Simulation summary

Crystal & Space group & Method & Elastic Debye temperature [K] \\
\hline
tetragonal MgIn2ZrN4 & I-42m & HSE12 & 425.6 \\
monoclinic Ta2Mo2CN3 & Pm & PBEsol & 674.0 \\
orthorhombic Ti4CN3 & Pmmm & PBEsol & 965.2 \\
orthorhombic Na2GeCl4 & Cmmm & PET-OMat-S (machine-learned potential) & 228.9 \\
tetragonal ZrGaAl2 & I4/mmm & LDA & 519.9 \\
monoclinic AlIn3S2Se4 & Cm & PBEsol & 152.8 \\
trigonal Cs3NaW2O8 & P-3m1 & PBEsol & 180.2 \\
Co2NiAl3 & C2/m & HSE06 & 588.4 \\
orthorhombic YCo4Sn & Cmmm & PET-OMat-S (machine-learned potential) & 332.8 \\
orthorhombic HfSnO4 & Pmmm & r²SCAN & 517.9 \\
rhombohedral BaNi2Si & R-3m & PBEsol & 270.2 \\
tetragonal ordered InTe0.5Se0.5 & P4mm & HSE06 & 176.4 \\
monoclinic SrPbCdO2Br2 & Cm & PBEsol & 196.3 \\
orthorhombic HgZn3S2Se2 & Cmm2 & PBEsol & 249.2 \\
monoclinic Ca3In2As4 & C2/m & PET-OMat-S (machine-learned potential) & 242.4 \\
rhombohedral CdSrICl3 & R3m & PBEsol & 113.2 \\
cubic CaScZnGa & F-43m & PBEsol & 351.4 \\
tetragonal Ni2AuSi & P4/mmm & PBEsol & 338.9 \\
PdAg2Ga & Fmmm & PET-OMat-S (machine-learned potential) & 193.6 \\
orthorhombic Ti4Ru3Cu & Pmmm & PBEsol & 416.8 \\
cubic Sc4P3N & Pm-3m & HISS & 645.1 \\
orthorhombic copper aluminum oxide & Pna21 & PBEsol & 459.5 \\
cubic MgZrPtAg & F-43m & PBEsol & 252.8 \\
tetragonal ZrAgAl2 & P4/mmm & HSE06 & 415.9 \\
hexagonal AgPdGa & P-6m2 & PBEsol & 274.5 \\
KRbAuBr3F & Pm & HSE06 & 123.5 \\
Cu3RhAl4 & Cmmm & PBEsol & 433.7 \\
orthorhombic TaNb2Ge6 & C222 & PBEsol & 465.0 \\
trigonal TiVW & P3m1 & PBEsol & 339.0 \\
monoclinic MgZrSiO5 & Cc & PBEsol & 567.7 \\
Cd2AgAlTe4 & I-42m & PBEsol & 175.0 \\
monoclinic Sc2AsPSe8 & C2 & r²SCAN+D3(BJ) & 225.1 \\